{"compound": "monoclinic hafnia", "system": "interstitial H atom neighboring N substituting for O, on O bonded to 4 Hf at 2.20 Å on average, magnetization 1 μB per cell at charge -1 and 0 μB per cell at charge -2, not the lowest-energy form at charge -1", "method": "r2SCAN", "remark": "one charge is never the lowest (negative U); the pair isn't bound at some charges; the host also self-traps holes; from an extrapolated curve; such barriers missed their lab check, and real ones can be far lower", "classical barrier for hole capture at charge state -2 (configuration-coordinate diagram) [eV]": 0.13}